First-principles data

With r2SCAN ΔSCF on r2SCAN+rVV10 geometries, we obtain for an N atom (in a molecule with no bond to the surface; bonded to 2 N) of intact adsorbed benzotriazole on Ru(0001) with 1 ML of H in fcc sites (at a coverage of 0.99/nm²) (remark: its lab check passed, but had no case like this; a charge-transfer final state, so the main line may lie higher) a N 1s BE (vs. E_F, one-point calibration to experiment) of 399.62 eV.

With PBEsol ΔSCF on r2SCAN+rVV10 geometries, we obtain for an N atom (bonded to 2 C and Si, and to Si of the surface) of intact adsorbed SiMe2(NMe2)2 on bare Si0.5Ge0.5(100), with buckled dimers (p(2×2)) (coverage 0.82 per nm²) (remark: its lab check passed, but had no case like this; one random arrangement of the alloy; at best metastable, as a reacted form is lower) a N 1s BE (vs. E_vac of the adsorbate-free surface, one-point calibration to experiment) of 405.14 eV.

With RPBE ΔSCF on r2SCAN+rVV10 geometries, we obtain for an N atom (bonded to 2 C and Si, and to Cu of the surface) of intact adsorbed SiMe3(NMe2) on adsorbate-free Cu(100) (at a coverage of 0.99/nm²) (remark: its lab check passed, but had no case like this; the hole is probably overscreened in this small cell) a N 1s BE (vs. E_F, one-point calibration to experiment) of 399.28 eV.

With r2SCAN ΔSCF on r2SCAN+rVV10 geometries, we obtain for an N atom (in H8NSi3; bonded to 3 Si) of the adsorbed product of the step N-H* + SiH3(NSi2H6) → N-SiH2(NSi2H6)* + H2 on β-Si3N4(0001) with 6.0 NH2 and 6.0 NH per nm² (coverage 0.67 per nm²) (remark: its lab check passed, but had no case like this; the product may have lower forms) a N 1s BE (vs. E_vac of the adsorbate-free surface, one-point calibration to experiment) of 402.26 eV, a N 1s CLS relative to the substrate component of 1.84 eV, a N 1s core-level shift excluding final-state screening, relative to the same line of the substrate of 1.31 eV and a relaxation contribution to the N 1s chemical shift with respect to the substrate peak of 0.53 eV.

With HSE06 ΔSCF on r2SCAN+rVV10 geometries, we obtain for an N atom (in C8H24N4Ta; bonded to 2 C and Ta; one of 4 alike) of the adsorbed product of the step O-H* + Ta(NMe2)5 → O-Ta(NMe2)4* + HNMe2 on Ge(100)-2×1 surface saturated with H–Ge–Ge–OH dimers, all oriented the same way within a row (at a coverage of 0.78/nm²) (remark: its lab check passed, but had no case like this; the product may have lower forms) a N 1s BE (vs. E_vac of the adsorbate-free surface, one-point calibration to experiment) of 402.56 eV.

Calculations on an N atom (in C4H12NO3Si; bonded to H, C and Si; accepting an H bond from O, donating an H bond to O) of the adsorbed product of the step O-SiH2(NHtBu)* + O3 → O-SiH(NHtBu)(OOOH)* (earlier: SiH2(NHtBu)2 binds at O-H and loses NHtBu as tBuNH2) on α-cristobalite SiO₂(101) slab with single (Q3) silanols at a coverage of 4.9 nm⁻² (at a coverage of 0.61/nm²) with PBEsol ΔSCF on r2SCAN+rVV10 geometries (remark: its lab check passed, but had no case like this; the product may have lower forms) yield a N 1s BE (vs. E_vac of the adsorbate-free surface, one-point calibration to experiment) of 404.28 eV.

Calculations on an N atom (in H7NSi3; bonded to 3 Si) of reacted trisilylamine (split into H8NSi3 (on Hf and O) and H (on Hf)) on bare monoclinic HfO2(001) (coverage 0.95 per nm²) with PBEsol ΔSCF on r2SCAN+rVV10 geometries (remark: its lab check passed, but had no case like this; the surface is metastable, as it has a lower form; other products may be lower) yield a N 1s BE (vs. E_vac of the adsorbate-free surface, one-point calibration to experiment) of 403.20 eV.

With r2SCAN ΔSCF on r2SCAN+rVV10 geometries, we obtain for an N atom (bonded to 2 C, and to Ga of the surface) of intact adsorbed pyridine on bare GaN(10-10) (coverage 1.01 per nm²) (remark: its lab check passed, but had no case like this; less sure, as electrons probably drifted into a level that the hole pulls down) a N 1s BE (vs. E_vac of the adsorbate-free surface, one-point calibration to experiment) of 405.53 eV, a N 1s CLS relative to the substrate component of 3.74 eV and a relaxation contribution to the N 1s chemical shift with respect to the substrate peak of 1.11 eV.

Calculations on an N atom (bonded to 5 Ti at 2.04 to 2.09 Å; 2.7 Å from the defect's centre; 2.2 Å into the electrode from the electrode's outer plane) at Si on Ti's site (0.5 Å outside the electrode's outer plane) in a stack of HfO₂ (monoclinic, (010) orientation) between TiN(001) electrode layers with PBEsol ΔSCF on r2SCAN geometries (remark: atoms' shifts narrowly missed their lab check; one small model of the interface; the stack has a lower, rebuilt form) yield a Fermi-level-referenced N 1s binding energy (calibrated with one measured line) of 396.86 eV, a N 1s core-level shift relative to the mean binding energy inside the defect-free electrode of -0.41 eV, a nitrogen 1s chemical shift excluding final-state screening, referred to the average photoemission line inside the electrode when the defect is not present of -0.40 eV and a N 1s CLS, final-state part (ref. electrode interior mean, no defect) of -0.01 eV.

With r2SCAN ΔSCF on r2SCAN+rVV10 geometries, we obtain for an N atom (in C9H17N2Zr; bonded to 2 C and Zr, and to Zn of the surface; one of 2 alike) of the adsorbed product of the step O-H* + ZrCp(NMe2)3 → O-Zr(C5H5)(NMe2)2* + HNMe2 on hydroxylated wz-ZnO(0001) (5.6 μ-OH nm⁻²) (at a coverage of 0.92/nm²) (remark: its lab check passed, but had no case like this; the slab has an unscreened polarization field; the slab's own field lowers the top's lines by roughly 0.2 eV against the substrate's; the product may have lower forms) a N 1s BE (vs. E_vac of the adsorbate-free surface, one-point calibration to experiment) of 400.95 eV.

With r2SCAN ΔSCF on r2SCAN+rVV10 geometries, we obtain for a surface N atom (bonded to 3 Al, and to Si of the adsorbate; 0.2 Å above the adsorbate-free surface's top heavy atom) beside reacted SiHCl3 (split into Cl2HSi (on Al and N) and Cl (on Al)) on bare AlN(10-10) (coverage 1.08 per nm²) (remark: its lab check passed, but had no case like this; other products may be lower) a N 1s BE (vs. E_vac of the adsorbate-free surface, one-point calibration to experiment) of 402.50 eV, a N 1s CLS relative to the substrate component of 1.39 eV, a N 1s core-level shift excluding final-state screening, relative to the same line of the substrate of 1.19 eV and a relaxation contribution to the N 1s chemical shift with respect to the substrate peak of 0.20 eV.

With r2SCAN ΔSCF on r2SCAN+rVV10 geometries, we obtain for an N atom (in NH; bonded to H, and to O of the surface; accepting an H bond from O) of reacted atomic N (turned into NH (with H from the slab, on O)) on amorphous Al₂O₃ surface at a coverage of 7.2 OH per nm² (at a coverage of 0.90/nm²) (remark: its lab check passed, but had no case like this; one small patch, and a learned potential made the glass; the surface is metastable, as it has a lower form; other products may be lower; less sure, as electrons probably drifted into a level that the hole pulls down; about the mean of a spin-split line) a N 1s BE (vs. E_vac of the adsorbate-free surface, one-point calibration to experiment) of 405.27 eV.

Calculations on an N atom (bonded to 2 C and Zr; one of 2 alike) of intact adsorbed Zr(NMe2)4 on OH-terminated m-ZrO₂(1̄11) (4.5 bridging OH nm⁻²) (at a coverage of 0.75/nm²) with PBEsol ΔSCF on r2SCAN+rVV10 geometries (remark: its lab check passed, but had no case like this; a bond of the surface opens) yield a N 1s BE (vs. E_vac of the adsorbate-free surface, one-point calibration to experiment) of 402.47 eV.

With r2SCAN ΔSCF on r2SCAN+rVV10 geometries, we obtain for a surface N atom (bonded to H and 3 Ti, and to Ti of the adsorbate; level with the adsorbate-free surface's top heavy atom; one of 2 alike) beside the adsorbed product of the step N-Ti(NEtMe)3* + NH3 → N-Ti(NH2)(NEtMe)2* + HNEtMe (earlier: Ti(NEtMe)4 binds at N-H and loses NEtMe as HNEtMe) on TiN(111), with a full layer of NH in the places of the next N (coverage 1.08 per nm²) (remark: its lab check passed, but had no case like this; an idealized termination; the product may have lower forms) a N 1s BE (vs. E_F, one-point calibration to experiment) of 396.72 eV, a N 1s CLS relative to the substrate component of -0.50 eV, a N 1s core-level shift excluding final-state screening, relative to the same line of the substrate of -0.95 eV and a relaxation contribution to the N 1s chemical shift with respect to the substrate peak of 0.45 eV.

With r2SCAN ΔSCF on r2SCAN+rVV10 geometries, we obtain for an N atom (in C2H7NSi; bonded to 2 C and Si, and to Ir of the surface) of reacted SiH3(NMe2) (split into C2H7NSi (on Ir and O), H (on Ir) and OH (with O from the slab, with no bond to the surface)) on Ir(111)-(2×2)-O (θ = 1/4, fcc sites) (at a coverage of 0.98/nm²) (remark: its lab check passed, but had no case like this; other products may be lower) a N 1s BE (vs. E_F, one-point calibration to experiment) of 398.61 eV.

With HSE06 ΔSCF on r2SCAN+rVV10 geometries, we obtain for an N atom (in C6H18N3Ti; bonded to 2 C and Ti; one of 3 alike) of reacted Ti(NMe2)4 (split into C6H18FN3Ti (with F from the slab, with no bond to the surface) and C2H6N (on Si)) on Si(100)-(2×1), with one F on each dimer atom (coverage 0.85 per nm²) (remark: its lab check passed, but had no case like this; other products may be lower) a N 1s BE (vs. E_vac of the adsorbate-free surface, one-point calibration to experiment) of 403.76 eV.

With PBEsol ΔSCF on r2SCAN+rVV10 geometries, we obtain for an N atom (bonded to H, C and Si, and to Si of the surface) of intact adsorbed SiH2(NHtBu)2 on clean C54-TiSi₂(001) (at a coverage of 0.64/nm²) (remark: its lab check passed, but had no case like this; the thin slab distorts; the surface is metastable, as it has a lower form; at best metastable, as a reacted form is lower) a N 1s BE (vs. E_F, one-point calibration to experiment) of 399.21 eV.

Calculations on an N atom (bonded to 2 C and Hf) of intact adsorbed Hf(NMe2)4 on bare β-Ga2O3(010) (coverage 0.73 per nm²) with PBEsol ΔSCF on r2SCAN+rVV10 geometries (remark: its lab check passed, but had no case like this; the surface is metastable, as it has a lower form; partly dissociated, with a bond stretched by over 18%; a bond of the surface opens) yield a N 1s BE (vs. E_vac of the adsorbate-free surface, one-point calibration to experiment) of 403.80 eV.

With PBEsol ΔSCF on r2SCAN geometries, we obtain for an N atom (bonded to 1 Si at 1.72 Å and 5 Ti at 2.16 to 2.66 Å; 3.0 Å from the defect's centre; 0.5 Å outside the electrode's outer plane) at an N vacancy (in the electrode's outer plane) in a stack of metal-insulator-metal stack (amorphous SiO₂, TiN(001) electrodes, O excess of 1.7 atoms/nm²) (remark: atoms' shifts narrowly missed their lab check; one small model of the interface) a Fermi-level-referenced N 1s binding energy (calibrated with one measured line) of 397.72 eV, a N 1s core-level shift relative to the mean binding energy inside the defect-free electrode of 0.28 eV, a nitrogen 1s chemical shift excluding final-state screening, referred to the average photoemission line inside the electrode when the defect is not present of -0.04 eV and a N 1s CLS, final-state part (ref. electrode interior mean, no defect) of 0.32 eV.

With r2SCAN ΔSCF, we obtain for the mean line of the regular N atoms inside the electrode in a stack of amorphous Ta₂O₅ capacitor with TiN(001) electrodes (remark: one small model of the interface) a Fermi-level-referenced N 1s binding energy (calibrated with one measured line) of 397.16 eV.

With r2SCAN ΔSCF, we obtain for an N atom (bonded to 6 Ti at 2.09 to 2.17 Å; 2.9 Å from the defect's centre; 2.1 Å into the electrode from the electrode's outer plane against the amorphous HfO2) at O on N's site (in the electrode's outer plane against the amorphous HfO2) in a stack of amorphous layers of HfO₂ and SiO₂ between TiN(001) contacts with 1.7 × 10¹⁴ cm⁻² of additional oxygen (remark: atoms' shifts narrowly missed their lab check; one small model of the interface; the stack has a lower, rebuilt form) a Fermi-level-referenced N 1s binding energy (calibrated with one measured line) of 397.31 eV and a N 1s core-level shift relative to the mean binding energy inside the defect-free electrode of 0.13 eV.

Calculations on an N atom (in a molecule with no bond to the surface; bonded to 2 C and Si; accepting an H bond from O) of intact adsorbed SiH3(NiPr2) on amorphous InGaZnO₄ surface at a coverage of 6.9 OH per nm² (at a coverage of 0.86/nm²) with PBEsol ΔSCF on r2SCAN+rVV10 geometries (remark: its lab check passed, but had no case like this; one small patch, and a learned potential made the glass; the surface is metastable, as it has a lower form) yield a N 1s BE (vs. E_vac of the adsorbate-free surface, one-point calibration to experiment) of 403.45 eV.

Calculations on an added N atom (bonded to 1 W at 1.90 Å and 2 Zr at 2.11 Å; 1.8 Å into the orthorhombic Hf0.5Zr0.5O2 from the electrode's outer plane that the polarization points away from) at N on O's site (1.8 Å into the orthorhombic Hf0.5Zr0.5O2 from the electrode's outer plane that the polarization points away from) in a stack of orthorhombic Hf₀.₅Zr₀.₅O₂ capacitor with W(001) electrodes with LAK ΔSCF on r2SCAN geometries (remark: atoms' shifts narrowly missed their lab check; one small model of the interface; the oxide's binding energies are probably too high) yield a Fermi-level-referenced N 1s binding energy (calibrated with one measured line) of 396.00 eV.

With HSE06 ΔSCF, we obtain for an N atom (bonded to 3 Si at 1.73 to 1.83 Å; 3.2 Å from the defect's centre; 0.3 Å into the amorphous SiO2 from the interface) at a Si dangling bond (backed by three Si) with N in place of the Si (charge 0; 1.8 Å into the Si from the interface) in a stack of nitrided SiO2 on Si(001) (remark: atoms' shifts narrowly missed their lab check; one small model of the interface) a N 1s peak position in binding energy (zero at the Si VBM, one-point experimental calibration) of 397.54 eV.